Computed values

At the evGW0@r2SCAN level, InPS2Se2 (P1, triclinic) shows a calculated energy band gap of 3.3 eV.
At the LDA level, Ru5Mo3 (P4/mmm) shows a calculated energy band gap of 0.0 eV.
At the MS1 level, Ag3GaTe4 (I-42m) (remark: doubtful: it includes the strain energy of another functional's geometry) shows an enthalpy of formation of -0.1 eV/atom.
According to OFR2, BaNbAs2 (barium niobium arsenide) (R-3m, rhombohedral) (keeping the BaNbP2 lattice) has a density of states within about 0.2 eV of the Fermi energy of 0.611 states/eV per atom and a Fermi velocity averaged over the Fermi surface of 3.635 10⁵ m/s.
At the HSE level, Al7As4Sb3 (R3, rhombohedral) (uniaxial strain ε = +1.6% along [0001]) shows a cell parameter a of 10.98 angstrom, a c-axis lattice parameter of 10.36 angstrom, a density ρ of 3.934 g/cm3, a mean distance to the closest neighbouring atom of 2.514 angstrom, a shortest Sb nearest-neighbour distance of 2.640 angstrom and a largest Sb–ligand distance in the first coordination shell of 2.672 angstrom.
At the PBEsol+DMFT level, Heusler TiFe2Ga (-0.75% biaxial strain parallel to (001)) shows a long-time d-shell moment in the paramagnet (maximum over sites) of 0.751 Bohr magnetons, a largest equal-time local magnetic moment of any d shell of 1.899 Bohr magnetons and a quasiparticle mass renormalization of 1.911.
At the r²SCAN level, HfSn2NbS8 (C2/m) shows a density of states within about 0.4 eV of the Fermi energy of 0.275 states/eV per atom.
At the HSE06+D3(BJ) level, C2H6Cl2SO (P21, monoclinic) (P = 6 GPa) shows a calculated energy band gap of 3.7 eV.